Simulation summary

rev-vdW-DF2 gives the reaction Zr(CH3O)(MeCp)(CH3)* → Zr(CH3O)(MeCp)* + CH3* on Al-terminated D023-ZrAl3(110) a breaking Zr-C bond distance at the TS of 3.07 Å, a magnitude of the TS imaginary frequency with the slab atoms held fixed of 47 cm⁻¹, a net Bader charge on the adsorbate in the activated complex of -0.61 e and a ΔZPE‡ (forward) of -0.01 eV.